We ran optB86b-vdW on an antiparallel bilayer of GaS on H-MoTe2 in AbA CbbC stacking (sites lettered from the bottom, anions in capitals, strained to a common lattice) (remark: not checked against measurements) and found that its E_VBM − E_vac (top side) is -5.075 eV and its E_CBM w.r.t. the vacuum above the top surface is -4.013 eV.
We ran PBE0-D3(BJ)//ωB97X-D3(BJ) on the gas-phase ion-pair formation e⁻ + ScCl3(CO) → ScCl2(CO)⁺ + Cl⁻ + e⁻ (remark: not checked against measurements) and found that its reaction threshold energy from thermochemistry at 0 K is 8.33 eV.
We ran r²SCAN on Co_i in orthorhombic TiSi2 (space group Fddd, No. 70) (remark: not checked against measurements) and found that its Co defect formation energy (reference: elemental bulk Co) is 0.77 eV.
When a free-standing (010) film of 8 cation layers cut from polar orthorhombic (Pca21) Hf0.5Zr0.5O2 (polar axis c, Hf and Zr in alternate planes, with 2 × (O replaced by 2 F) on each face per 27 Å² cell) is calculated with r2SCAN+rVV10 (remark: not checked against measurements), the distance between cation planes 1 and 2, counting inward from the surface (average of top and bottom faces) is 2.554 Å, the distance between cation planes 2 and 3, counting inward from the surface (average of top and bottom faces) is 2.658 Å, the distance between cation planes 3 and 4, counting inward from the surface (average of top and bottom faces) is 2.375 Å and the distance between cation planes 4 and 5, counting inward from the surface (average of top and bottom faces) is 2.690 Å.